Calculated properties

Formula & System & Functional & Remark & Result \\
\hline
gaseous TiCp2Me & name: bis(cyclopentadienyl)(methyl)titanium & binary-encounter-Bethe (BEB) theory on Hartree-Fock orbitals with an ωB97M-V threshold & not checked against measurements & total electron-impact ionization cross section at 8 eV 0.130 Å²; total electron-impact ionization cross section at 10 eV 0.940 Å²; total electron-impact ionization cross section at 12 eV 2.70 Å²; total electron-impact ionization cross section at 15 eV 5.37 Å² \\
gaseous Mo(C2Me2)(CO)5 & name: (2-butyne)pentacarbonylmolybdenum & binary-encounter-Bethe (BEB) theory on G0W0 levels//ωB97X-D3(BJ) & not checked against measurements & total electron-impact ionization cross section at 8 eV 0.173 Å²; total electron-impact ionization cross section at 10 eV 1.34 Å²; total electron-impact ionization cross section at 12 eV 2.68 Å²; total electron-impact ionization cross section at 15 eV 4.82 Å²; total electron-impact ionization cross section at 20 eV 11.1 Å²; total electron-impact ionization cross section at 30 eV 20.8 Å² \\
gaseous Ru(chd) & name: (1,3-cyclohexadiene)ruthenium & binary-encounter-Bethe (BEB) theory on Hartree-Fock orbitals with an ωB97M-V threshold & not checked against measurements & total electron-impact ionization cross section at 8 eV 0.456 Å² \\
gaseous V(NHMe)4 & name: tetrakis(methylamido)vanadium & binary-encounter-Bethe (BEB) theory on Hartree-Fock orbitals with an ωB97M-V threshold & not checked against measurements & total electron-impact ionization cross section at 8 eV 0.0481 Å²; total electron-impact ionization cross section at 10 eV 0.355 Å²; total electron-impact ionization cross section at 12 eV 1.37 Å²; total electron-impact ionization cross section at 15 eV 3.37 Å²; total electron-impact ionization cross section at 20 eV 8.42 Å²; total electron-impact ionization cross section at 30 eV 16.0 Å² \\
gaseous LaCp & name: (cyclopentadienyl)lanthanum & binary-encounter-Bethe (BEB) theory on G0W0 levels//ωB97X-D3(BJ) & not checked against measurements; a ground state's spin is unsure; spin-contaminated & total electron-impact ionization cross section at 8 eV 3.72 Å²; total electron-impact ionization cross section at 10 eV 5.83 Å²; total electron-impact ionization cross section at 12 eV 7.69 Å²; total electron-impact ionization cross section at 15 eV 10.3 Å²; total electron-impact ionization cross section at 20 eV 13.8 Å²; total electron-impact ionization cross section at 30 eV 18.2 Å² \\
gaseous CaMe & name: methylcalcium & binary-encounter-Bethe (BEB) theory on G0W0 levels//ωB97X-D3(BJ) & not checked against measurements & total electron-impact ionization cross section at 8 eV 1.28 Å²; total electron-impact ionization cross section at 10 eV 2.57 Å²; total electron-impact ionization cross section at 12 eV 3.61 Å²; total electron-impact ionization cross section at 15 eV 5.18 Å²; total electron-impact ionization cross section at 20 eV 6.95 Å²; total electron-impact ionization cross section at 30 eV 8.66 Å² \\
gaseous AsH(NEt2)2 & name: bis(diethylamino)arsine & binary-encounter-Bethe (BEB) theory on G0W0 levels//ωB97X-D3(BJ) & not checked against measurements & total electron-impact ionization cross section at 8 eV 0.0318 Å²; total electron-impact ionization cross section at 10 eV 0.737 Å²; total electron-impact ionization cross section at 12 eV 1.84 Å²; total electron-impact ionization cross section at 15 eV 5.25 Å²; total electron-impact ionization cross section at 20 eV 12.8 Å²; total electron-impact ionization cross section at 30 eV 23.6 Å² \\
gaseous SbMe2(NEtMe) & name: (ethylmethylamido)dimethylantimony & binary-encounter-Bethe (BEB) theory on Hartree-Fock orbitals with an ωB97M-V threshold & not checked against measurements & total electron-impact ionization cross section at 8 eV 0.0517 Å²; total electron-impact ionization cross section at 10 eV 0.772 Å²; total electron-impact ionization cross section at 12 eV 1.72 Å²; total electron-impact ionization cross section at 15 eV 3.62 Å²; total electron-impact ionization cross section at 20 eV 8.28 Å²; total electron-impact ionization cross section at 30 eV 14.9 Å² \\